Calculated properties

Formula  Space group  System  Theory  Remark  Surface energy σ [J m-2]
WCrB  Pnma  (001)-oriented surface, 10.6 Å thick film  HSE06 hybrid DFT  doubtful: it includes the strain energy of another functional's geometry  3.91